Simulation summary

At the CCSD(T)//ωB97X-D3(BJ) level, gaseous NbI3 (name: niobium triiodide) (remark: not checked against measurements; probably a little low, as the bonds to iodine come out too short) shows a vertical electron affinity of 2.21 eV and an anion vertical detachment energy of 2.59 eV.
According to ωB97M-V//ωB97X-D3(BJ), gaseous RhOBr (name: bromooxorhodium) (remark: not checked against measurements) has a vertical electron affinity of 2.47 eV, an adiabatic electron affinity of 3.06 eV and an anion vertical detachment energy of 3.28 eV.
According to PBE0-D3(BJ)//ωB97X-D3(BJ), gaseous NiCp(OH) (name: (cyclopentadienyl)(hydroxo)nickel) (remark: not checked against measurements; the double hybrid and the other functionals disagree) has a vertical electron affinity of 0.55 eV, an adiabatic electron affinity of 0.97 eV and an anion vertical detachment energy of 1.56 eV.
At the B2GP-PLYP-D3(BJ)//ωB97X-D3(BJ) level, gaseous Mo(O)H (name: hydridooxomolybdenum) (remark: not checked against measurements; spin-contaminated) shows a vertical electron affinity of 0.98 eV.
At the PBE0-D3(BJ)//ωB97X-D3(BJ) level, gaseous CuO (name: copper monoxide) (remark: not checked against measurements; lacks the spin-orbit correction) shows a vertical electron affinity of 1.31 eV.
According to r²SCAN-D4//ωB97X-D3(BJ), gaseous CrOBr3 (name: tribromooxochromium) (remark: not checked against measurements) has a vertical electron affinity of 3.45 eV and an adiabatic electron affinity of 3.89 eV.
At the CCSD(T)//ωB97X-D3(BJ) level, gaseous ZrI (name: zirconium monoiodide) (remark: not checked against measurements; a ground state's spin is unsure; probably a little low, as the bonds to iodine come out too short) shows a vertical electron affinity of 1.31 eV.
According to ωB97M-V//ωB97X-D3(BJ), gaseous Sc(OH) (name: hydroxoscandium) (remark: not checked against measurements; spin-contaminated) has a vertical electron affinity of 0.31 eV, an adiabatic electron affinity of 0.48 eV and an anion vertical detachment energy of 0.60 eV.
At the CCSD(T)//ωB97X-D3(BJ) level, gaseous WO2I (name: iododioxotungsten) (remark: not checked against measurements; probably a little low, as the bonds to iodine come out too short) shows a vertical electron affinity of 2.36 eV and an anion vertical detachment energy of 2.63 eV.
According to ωB97M-V//ωB97X-D3(BJ), gaseous VO2Cl (name: chlorodioxovanadium) (remark: not checked against measurements; unsure, as CCSD(T) disagrees) has a vertical electron affinity of 2.81 eV.
According to PBE0-D3(BJ)//ωB97X-D3(BJ), gaseous RhBr (name: rhodium monobromide) (remark: not checked against measurements) has a vertical electron affinity of 1.48 eV, an adiabatic electron affinity of 1.55 eV and an anion vertical detachment energy of 1.55 eV.
According to B2GP-PLYP-D3(BJ)//ωB97X-D3(BJ), gaseous CoCl(CO)3 (name: tricarbonylchlorocobalt) (remark: not checked against measurements; the double hybrid and the other functionals disagree; a ground state's spin is unsure) has a vertical electron affinity of 0.16 eV.
According to ωB97M-V//ωB97X-D3(BJ), gaseous NiCp (name: (cyclopentadienyl)nickel) (remark: not checked against measurements) has a vertical electron affinity of 0.50 eV.
According to CCSD(T)//ωB97X-D3(BJ), gaseous SnHI2 (name: hydridodiiodotin) (remark: not checked against measurements; probably a little low, as the bonds to iodine come out too short) has a vertical electron affinity of 2.58 eV and an anion vertical detachment energy of 3.63 eV.
According to B2GP-PLYP-D3(BJ)//ωB97X-D3(BJ), gaseous AlHI2 (name: hydridodiiodoaluminium) (remark: not checked against measurements) has a vertical electron affinity of 0.26 eV, an adiabatic electron affinity of 1.29 eV and an anion vertical detachment energy of 2.22 eV.
According to r²SCAN-D4//ωB97X-D3(BJ), gaseous Si3Cl8 (name: octachlorotrisilane) (remark: not checked against measurements) has a vertical electron affinity of 0.61 eV and an anion vertical detachment energy of 2.83 eV.
According to PBE0-D3(BJ)//ωB97X-D3(BJ), gaseous GeBr2I2 (name: dibromodiiodogermane) (remark: not checked against measurements; probably a little low, as the bonds to iodine come out too short) has a vertical electron affinity of 1.67 eV and an anion vertical detachment energy of 3.26 eV.
At the B2GP-PLYP-D3(BJ)//ωB97X-D3(BJ) level, gaseous GeOI2 (name: diiodooxogermanium) (remark: not checked against measurements; probably a little low, as the bonds to iodine come out too short) shows a vertical electron affinity of 1.42 eV and an anion vertical detachment energy of 3.33 eV.
According to B2GP-PLYP-D3(BJ)//ωB97X-D3(BJ), gaseous Ta(SH)4 (name: tetrakis(sulfanyl)tantalum) (remark: not checked against measurements; spin-contaminated) has a vertical electron affinity of 1.15 eV.
According to PBE0-D3(BJ)//ωB97X-D3(BJ), gaseous MgO (name: magnesium monoxide) (remark: not checked against measurements; not a one-electron transition, so may not be a spectrum's first strong band) has a vertical electron affinity of 1.61 eV.
At the r²SCAN-D4//ωB97X-D3(BJ) level, gaseous TaCl4(NC4H8) (name: tetrachloro(pyrrolidino)tantalum) (remark: not checked against measurements; an electronic state is unsure) shows a vertical electron affinity of 1.46 eV.
At the B2GP-PLYP-D3(BJ)//ωB97X-D3(BJ) level, gaseous AsN (name: arsenic mononitride) (remark: not checked against measurements) shows a vertical electron affinity of -0.03 eV.
According to B2GP-PLYP-D3(BJ)//ωB97X-D3(BJ), gaseous PbI3 (name: lead triiodide) (remark: not checked against measurements; probably a little low, as the bonds to iodine come out too short) has a vertical electron affinity of 3.67 eV and an anion vertical detachment energy of 4.26 eV.
At the B2GP-PLYP-D3(BJ)//ωB97X-D3(BJ) level, gaseous Ni(O2CH) (name: (formato)nickel) (remark: not checked against measurements; the double hybrid and the other functionals disagree; an electronic state is unsure) shows a vertical electron affinity of -0.06 eV.
According to ωB97M-V//ωB97X-D3(BJ), gaseous CuFCl (name: chlorofluorocopper) (remark: not checked against measurements) has a vertical electron affinity of 3.76 eV, an adiabatic electron affinity of 3.82 eV and an anion vertical detachment energy of 3.96 eV.
At the B2GP-PLYP-D3(BJ)//ωB97X-D3(BJ) level, gaseous CaI (name: calcium monoiodide) (remark: not checked against measurements; probably a little low, as the bonds to iodine come out too short) shows a vertical electron affinity of 1.17 eV and an anion vertical detachment energy of 1.25 eV.
At the r²SCAN-D4//ωB97X-D3(BJ) level, gaseous CrOCl3 (name: trichlorooxochromium) (remark: not checked against measurements) shows a vertical electron affinity of 3.41 eV and an adiabatic electron affinity of 3.89 eV.
At the PBE0-D3(BJ)//ωB97X-D3(BJ) level, gaseous InF2I (name: difluoroiodoindium) (remark: not checked against measurements; probably a little low, as the bonds to iodine come out too short) shows a vertical electron affinity of 1.34 eV and an anion vertical detachment energy of 3.32 eV.
At the ωB97M-V//ωB97X-D3(BJ) level, gaseous IrHCl (name: chlorohydridoiridium) (remark: not checked against measurements; not a one-electron transition, so may not be a spectrum's first strong band) shows a vertical electron affinity of 1.60 eV.
According to CCSD(T)//ωB97X-D3(BJ), gaseous SnBr2I (name: dibromoiodotin) (remark: not checked against measurements; probably a little low, as the bonds to iodine come out too short) has a vertical electron affinity of 3.28 eV and an anion vertical detachment energy of 4.29 eV.
According to PBE0-D3(BJ)//ωB97X-D3(BJ), gaseous RhOI2 (name: diiodooxorhodium) (remark: not checked against measurements; probably a little low, as the bonds to iodine come out too short) has a vertical electron affinity of 2.87 eV and an anion vertical detachment energy of 3.87 eV.
At the r²SCAN-D4//ωB97X-D3(BJ) level, gaseous SnMeI3 (name: triiodo(methyl)tin) (remark: not checked against measurements; probably a little low, as the bonds to iodine come out too short) shows a vertical electron affinity of 1.05 eV and an anion vertical detachment energy of 2.86 eV.